DFT results

compound & space group & system & functional & remark & result \\
\hline
NaCl-type YbP & - & neutral missing Yb atom, 32-atom cell, Yb-rich & hybrid DFT (HSE06) & doubtful: it includes the strain energy of another functional's geometry & formation energy 6.05 eV \\
HfIrNi$_2$Ge$_2$ & P4mm, no. 99 & - & DFT (PBEsol) & - & density of states within about 0.4 eV of the Fermi level 0.741 states/eV per atom \\
Ti2Sn3Se10 & P-1 & Sb substituting for Sn (site 2 of 2), 1 in 6 & HSE06+D3(BJ) & doubtful: it includes the strain energy of another functional's geometry & substitution energy 0.31 eV \\
VTlF$_2$ & R$\bar{3}$m, no. 166 & (11$\bar{2}$0) surface plane, 6.5 Å film & PBEsol+DMFT & - & largest lasting moment of a d shell in the paramagnet 2.973 μB; largest instantaneous moment of a d shell 3.006 μB \\
GaAl$_2$N$_3$ & P4/nmm, no. 129 & neutral N self-interstitial, 48-atom cell & DFT (r2SCAN) & doubtful & net spin moment of the cell 0.500 μB; largest spin moment on one atom 0.155 μB \\
Ta$_3$W$_4$Mo$_2$ & P$\bar{3}$m1, no. 164 & (10$\bar{1}$0) surface plane, 7.8 Å film & hybrid DFT (HSE06) & doubtful: it includes the strain energy of another functional's geometry & surface energy 3.58 J/m² \\
Mn$_2$Fe$_4$Pt$_3$Ni$_3$ & P4mm, no. 99 & - & MACE-MPA-0 (machine-learned potential) & - & shear modulus (Hill average) 83.68 GPa; Young's modulus (Hill average) 217.6 GPa; elastic constant C11 290.4 GPa; elastic constant C12 76.26 GPa; elastic constant C13 160.4 GPa; elastic constant C33 272.6 GPa \\
FeCoNi6 & Fm-3m & - & rVV10 & - & density of states within about 0.4 eV of the Fermi level 1.207 states/eV per atom; spin polarisation near the Fermi level -69.53 %; largest spin moment on one atom 2.809 μB \\
La$_2$Ta$_2$O$_5$Se$_2$ & I4/mmm, no. 139 & - & hybrid DFT (HSE06) & - & computed band gap 0.00 eV \\
Sr$_2$Ag$_5$Al$_3$ & C222, no. 21 & substitutional Cd on the Ag site (site 4 of 4), 1 in 15 & DFT (PBEsol) & - & lattice constant a 6.197 Å; lattice constant b 6.255 Å; lattice constant c 11.36 Å; mean distance from the doped site to its 5 nearest neighbours 2.751 Å; change in volume per atom 1.124 % \\
Mg$_3$La$_3$PdAu$_2$ & P31m, no. 157 & neutral La-on-Mg antisite, 54-atom cell, from the pure elements & DFT (PBEsol) & - & formation energy 0.59 eV \\
Cs$_5$AgO$_2$Te & P4/mmm, no. 123 & neutral missing O atom, 36-atom cell & DD-PBE0 & doubtful & computed widest gap near the Fermi level 1.902 eV \\
MgRh4In3 & I4/mmm & neutral Mg-on-In antisite (site 1 of 2), 32-atom cell, from the pure elements & MACE-MPA-0 (machine-learned potential) & - & formation energy 0.03 eV \\
Pb$_2$CdO$_2$BrCl & P$\bar{1}$, no. 2 & - & r2SCAN+rVV10 & - & computed band gap 2.62 eV \\
PbMn2I6 & C2/m & sheet, 2 layers & HSE12s & - & computed band gap 3.62 eV \\
Co$_3$AgCu$_2$ & P3m1, no. 156 & (11$\bar{2}$0) surface plane, 7.7 Å film & DFT (PBEsol) & - & net magnetic moment 0.84 μB per atom \\
Sr2AuAl7 & P4mm & - & HISS & - & density of states within about 0.4 eV of the Fermi level 0.239 states/eV per atom \\
Sr$_3$GeSe$_4$ & Pmn2$_1$, no. 31 & neutral missing Sr atom (site 2 of 2), 32-atom cell & hybrid DFT (HSE06) & - & mean outward shift of the defect site's first shell of neighbours 0.043 Å; largest shift of a host atom 0.922 Å \\
La$_2$Sc & R32, no. 155 & (10$\bar{1}$0) surface plane, 7.1 Å film & hybrid DFT (HSE06) & - & work function 2.82 eV \\
MgMnF$_4$ & C2/c, no. 15 & (0 0 1) surface plane, 5.5 Å film & HISS & - & electron affinity 1.94 eV \\
MgScS$_2$ & R$\bar{3}$m, no. 166 & (11$\bar{2}$0) surface plane, 5.4 Å film & DFT (PBEsol) & - & work function 3.16 eV \\
MgHf$_{12}$In$_3$ & P4/mmm, no. 123 & neutral In-on-Hf antisite (site 4 of 5), 32-atom cell & DFT (r2SCAN) & - & density of states within about 0.4 eV of the Fermi level 0.801 states/eV per atom \\
Ag$_3$AuAl$_2$ & Amm2, no. 38 & - & MACE-MPA-0 (machine-learned potential) & - & formation energy -0.15 eV per atom \\
La$_2$AgCu & Pmn2$_1$, no. 31 & (1 0 0) surface plane, 4.7 Å film & DFT (PBEsol) & - & surface energy 0.98 J/m² \\
Ba$_4$Ag$_2$N & P2$_1$/m, no. 11 & - & r2SCAN+SOC & - & computed band gap 0.00 eV \\
CuAl2-type FeGe$_2$ & - & substitutional Os on the Fe site, 1 in 8 & hybrid DFT (HSE06) & - & density of states within about 0.4 eV of the Fermi level 0.219 states/eV per atom; spin polarisation near the Fermi level 37.45 %; net spin moment of the cell 16.32 μB; largest spin moment on one atom 2.943 μB \\
CsOsNO$_3$ & Pnma, no. 62 & - & DFT (PBEsol) & - & computed smallest direct gap 3.067 eV \\
Hf3Ir2Au3 & P-62m & - & DFT (PBEsol) & doubtful & density of states within about 0.4 eV of the Fermi level 0.497 states/eV per atom \\
NbSn$_2$Se$_5$S & Cm, no. 8 & - & r2SCAN-L & - & density of states within about 0.4 eV of the Fermi level 0.291 states/eV per atom \\
TaWC$_2$ & - & slab cut parallel to the (11$\bar{2}$0) plane, about 7 Å thick & DFT (PBEsol) & - & lattice constant a 5.117 Å; lattice constant b 11.39 Å; mean distance to the nearest neighbour 2.111 Å; height between the outermost atoms 5.842 Å \\
ordered Cd$_{0.6}$Hg$_{0.4}$Te & Cm, no. 8 & substitutional Sb on the Te site (site 2 of 5), 1 in 15 & PET-OMat-S (machine-learned potential) & - & substitution energy 1.17 eV \\
CdO & Pm$\bar{3}$n, no. 223 & (1 1 1) surface plane, 7.2 Å film & hybrid DFT (HSE06) & - & mean distance to the nearest neighbour 2.111 Å; distance between the film's outermost nuclei 5.399 Å; shortest distance between two atoms 2.059 Å \\